| crystal | space group | system | functional | result |
|---|---|---|---|---|
| trigonal Cd1 Hg2 Mg1 S4 | P3m1 | - | r2SCAN-L | volume 25.3 Å³ per atom |
| tetragonal Al1 Cu2 In1 Se4 | I-4 | biaxial ε_∥ = +0.75%, (001) plane | DD-PBE0 | calculated smallest direct gap 1.149 eV |